Calculated properties

According to SCAN, FeZn13 (C2/m) has an electronic density of states near the Fermi level (within about 0.4 eV) of 0.277 states/eV per atom.
At the DFT-r2SCAN level, Ni2Si (Pnma) (+3% uniaxial strain along [100]) shows an electronic density of states near the Fermi level (within about 0.4 eV) of 0.376 states/eV per atom.
At the PBE+D3(BJ) level, AlVAs2I2 (Amm2) (+1.5% uniaxial strain along [100]) shows an electronic density of states near the Fermi level (within about 0.4 eV) of 0.502 states/eV per atom, a maximum site-projected spin moment of 2.335 μ_B, a ΔE vs. the undeformed cell of 0.732 meV/atom and an axial stress under uniaxial loading (tensile positive) of 0.646 GPa.
At the DFT-r2SCAN level, CrNbS2O10 (P4) (+3% uniaxial strain along [100]) (remark: doubtful: the cells may be in different spin or electronic states, so their differences needn't come from the stated change) shows an electronic density of states near the Fermi level (within about 0.4 eV) of 0.216 states/eV per atom, a spin polarization near E$_F$ of 92.26 % and a maximum site-projected spin moment of 2.536 μ_B.
At the DFT-PBEsol level, CuCo2O4 (R3m) shows an electronic density of states near the Fermi level (within about 0.4 eV) of 0.641 states/eV per atom, a spin polarization near E$_F$ of -5.69 % and a maximum site-projected spin moment of 2.281 μ_B.
According to optB88-vdW, CaTi$_4$O$_8$ (#166) (remark: doubtful) has an electronic density of states near the Fermi level (within about 0.4 eV) of 0.486 states/eV per atom and a spin polarization near E$_F$ of 18.26 %.
At the DFT (LDA) level, RbYCr$_2$O$_6$ (#123) (no spin) shows an electronic density of states near the Fermi level (within about 0.4 eV) of 0.625 states/eV per atom.
According to DFT-PBEsol, KNi2In9 (P6/mmm) (+2% biaxial strain in the (11-20) plane) has an electronic density of states near the Fermi level (within about 0.4 eV) of 0.347 states/eV per atom, a ΔE vs. the undeformed cell of 4.904 meV/atom and an average in-plane normal stress (+ tensile, − compressive) of 1.658 GPa.
At the DFT-r2SCAN level, Zr$_2$Ti$_2$Hf$_3$Si$_5$ (#5) (at 4.5 GPa) shows an electronic density of states near the Fermi level (within about 0.4 eV) of 0.608 states/eV per atom.
At the optB88-vdW level, AuCuSn$_2$ (#156) shows an electronic density of states near the Fermi level (within about 0.4 eV) of 0.350 states/eV per atom.
At the PBE+D3(BJ) level, W3NbS4Te4 (P3m1) (+2.4% biaxial strain in the (0001) plane, other dimensions held) (remark: doubtful) shows an electronic density of states near the Fermi level (within about 0.4 eV) of 0.242 states/eV per atom.
At the GFN1-xTB (tight binding) level, Mo3ReS8 (Pm) ((001)-plane biaxial strain: +1.6%) (remark: doubtful: it relaxed to a cell whose proportions differ from the given one's by over 8%) shows an electronic density of states near the Fermi level (within about 0.4 eV) of 0.233 states/eV per atom, a ΔE vs. the undeformed cell of 4.916 meV/atom and an average in-plane normal stress (+ tensile, − compressive) of 2.787 GPa.
According to DFT (LDA), MoTiSe$_3$Te (#11) (-0.5% uniaxial strain along [100]) has an electronic density of states near the Fermi level (within about 0.4 eV) of 0.356 states/eV per atom, a ΔE vs. the undeformed cell of 0.195 meV/atom and an axial stress under uniaxial loading (tensile positive) of -0.694 GPa.
According to DFT-PBEsol, Ta$_8$C$_5$ (#166) has an electronic density of states near the Fermi level (within about 0.4 eV) of 0.429 states/eV per atom.
At the DFT (LDA) level, Ru$_3$NiSi$_8$ (#65) shows an electronic density of states near the Fermi level (within about 0.4 eV) of 0.451 states/eV per atom.
At the revTPSS level, Nb$_4$Al$_3$C$_6$ (#194) shows an electronic density of states near the Fermi level (within about 0.4 eV) of 0.221 states/eV per atom.
At the DFT-r2SCAN level, NbW$_2$CN$_2$ (#156) shows an electronic density of states near the Fermi level (within about 0.4 eV) of 0.497 states/eV per atom.
At the r2SCAN+rVV10 level, TaWS$_2$Se$_2$ (#156) (remark: doubtful) shows an electronic density of states near the Fermi level (within about 0.4 eV) of 0.322 states/eV per atom.
At the r2SCAN+rVV10 level, W$_3$NbS$_7$Se (#156) (+1% biaxial strain in the (0001) plane) (remark: doubtful) shows an electronic density of states near the Fermi level (within about 0.4 eV) of 0.186 states/eV per atom.
At the optB88-vdW level, B2NAs (Pm) (+3% shear strain between [001] and [010]) shows an electronic density of states near the Fermi level (within about 0.4 eV) of 0.112 states/eV per atom.
According to DFT-PBE, Ti3VO8 (Immm) (-1% uniaxial strain along [010]) (remark: doubtful) has an electronic density of states near the Fermi level (within about 0.4 eV) of 0.278 states/eV per atom and a spin polarization near E$_F$ of 90.14 %.
At the optB88-vdW level, Nb$_5$Ti$_3$N$_8$ (#10) (remark: doubtful: the average over energy may be far from the value at the Fermi level itself, and can even change the other way) shows an electronic density of states near the Fermi level (within about 0.4 eV) of 0.447 states/eV per atom.
According to DFT (LDA), ScB7N8 (P-6m2) has an electronic density of states near the Fermi level (within about 0.4 eV) of 0.093 states/eV per atom.
At the DFT-PBE level, CuCd2Zn3O6 (P3m1) shows an electronic density of states near the Fermi level (within about 0.4 eV) of 0.259 states/eV per atom, a spin polarization near E$_F$ of -41.02 % and a maximum site-projected spin moment of 0.391 μ_B.